Calculated properties

Calculations on Ba2PCl (R-3m, No. 166) (carriers: holes) with a model fitted to full electron-phonon transport (PBEsol, on bands fitted to HSE06's, with spin-orbit coupling) (remark: not converged) yield an optimised power factor S²σ for hole doping (directional mean, model calibrated on full matrix elements) of 2.3 μW/(cm K²).